Simulation summary

Within HSE06 hybrid DFT, rhombohedral Co$_{3}$Ni$_{2}$AgIn$_{2}$ in R3m, #160 (lattice fixed to that of Pd$_{3}$Ni$_{2}$AgIn$_{2}$) is found to have a near-Fermi-level density of states (DOS, window half-width ≈ 0.2 eV) of 0.278 states/eV per atom, a spin polarisation near the Fermi level of -15.18 % and a largest local spin magnetic moment μ$_{spin}$ of 2.008 Bohr magnetons.

hexagonal Ba$_{4}$Pt$_{2}$AuZn in P-6m2, #187 ((11-20)-plane biaxial strain: +2.4%) was studied in sX-LDA, where its near-Fermi-level density of states (DOS, window half-width ≈ 0.2 eV) equals 0.653 states/eV per atom.

Within HSE06 hybrid DFT, monoclinic InGa$_{3}$N$_{3}$Sb in Cm, #8 (lattice fixed to that of InAl$_{3}$N$_{3}$Sb) is found to have a near-Fermi-level density of states (DOS, window half-width ≈ 0.2 eV) of 0.166 states/eV per atom.

tetragonal IrPtNi$_{2}$Al$_{4}$ in I4mm, #107 (ε_[110] = +1.5%, uniaxial) was studied in HSE06 hybrid DFT, where its near-Fermi-level density of states (DOS, window half-width ≈ 0.2 eV) equals 0.288 states/eV per atom.

monoclinic MgLaNi in C2/m, #12 (at 2 gigapascals) was studied in HSE06 hybrid DFT, where its near-Fermi-level density of states (DOS, window half-width ≈ 0.2 eV) equals 0.483 states/eV per atom.

Within r2SCAN+D3(BJ), monoclinic PtNb$_{2}$Se$_{6}$ in C2/m, #12 (at 2 gigapascals) is found to have a near-Fermi-level density of states (DOS, window half-width ≈ 0.2 eV) of 0.175 states/eV per atom.

Within optB88-vdW, orthorhombic Pd$_{3}$Ag$_{2}$Bi in Cmmm, #65 is found to have a near-Fermi-level density of states (DOS, window half-width ≈ 0.2 eV) of 0.419 states/eV per atom.

Within DFT-LDA, monoclinic HfTiSiGe in P2$_{1}$/m, #11 is found to have a near-Fermi-level density of states (DOS, window half-width ≈ 0.2 eV) of 0.397 states/eV per atom.

hexagonal Be$_{2}$Hf in P6/mmm, #191 (+2.25% [11-20] uniaxial strain, lateral dimensions fixed) was studied in HSE06 hybrid DFT, where its near-Fermi-level density of states (DOS, window half-width ≈ 0.2 eV) equals 0.388 states/eV per atom, its ⟨v$_{F}$⟩ equals 6.972 10⁵ m/s, its E$_{strained}$ − E$_{unstrained}$ equals 5.556 meV per atom and its tension-positive uniaxial stress equals 5.910 GPa.

trigonal Pd$_{2}$AuAgSn$_{4}$ in P-3m1, #164 (lattice fixed to that of Pd$_{2}$AuCuSn$_{4}$) was studied in LDA (VWN), where its near-Fermi-level density of states (DOS, window half-width ≈ 0.2 eV) equals 0.385 states/eV per atom.

Within r2SCAN meta-GGA, NiCuIr in Imma (at 4.5 GPa) is found to have a near-Fermi-level density of states (DOS, window half-width ≈ 0.2 eV) of 0.889 states/eV per atom, a spin polarisation near the Fermi level of -45.64 % and a largest local spin magnetic moment μ$_{spin}$ of 0.832 Bohr magnetons.

cubic HfTiCl$_{6}$ in Fm-3m, #225 was studied in PBEsol+SOC, where its near-Fermi-level density of states (DOS, window half-width ≈ 0.2 eV) equals 0.592 states/eV per atom, its largest local spin magnetic moment μ$_{spin}$ equals 1.411 Bohr magnetons and its maximum absolute local orbital moment equals 0.073 Bohr magnetons.

Within GGA-PBEsol, CoPt7 in Fm-3m (+1% biaxial strain in the (001) plane) (remark: doubtful) is found to have a near-Fermi-level density of states (DOS, window half-width ≈ 0.2 eV) of 1.468 states/eV per atom.

Within TM, Cr2GaC MAX phase in P63/mmc (+1% uniaxial strain along [0001]) is found to have a near-Fermi-level density of states (DOS, window half-width ≈ 0.2 eV) of 0.765 states/eV per atom, an E$_{strained}$ − E$_{unstrained}$ of 0.798 meV per atom and a tension-positive uniaxial stress of 2.434 GPa.

Within MS-B86bl, rock-salt CdTe in Fm-3m (+1.5% biaxial strain in the (110) plane, other dimensions held) is found to have a near-Fermi-level density of states (DOS, window half-width ≈ 0.2 eV) of 0.478 states/eV per atom, a ⟨v$_{F}$⟩ of 5.366 10⁵ m/s, an E$_{strained}$ − E$_{unstrained}$ of 3.476 meV per atom and a half-trace of the in-plane stress tensor (compression negative) of 1.546 GPa.

Within r2SCAN meta-GGA, orthorhombic Lu$_{5}$BiSe$_{4}$ in Immm, #71 is found to have a near-Fermi-level density of states (DOS, window half-width ≈ 0.2 eV) of 0.416 states/eV per atom, a Hill shear modulus of 33.83 GPa, an isotropic Young's modulus in the Voigt–Reuss–Hill (VRH) scheme of 89.30 GPa, a VRH Poisson's ratio of 0.320, an isotropic aggregate V$_{P}$ of 3.602 km/s and a v$_{t}$ (polycrystal) of 1.853 km/s.